Q: What does r2SCAN, with independent particles give for tetragonal TaWSi4 (P4/nmm)?
A: The film's extinction coefficient k at 365 nm is 2.32 and the film's refractive index n at 365 nm is 3.99.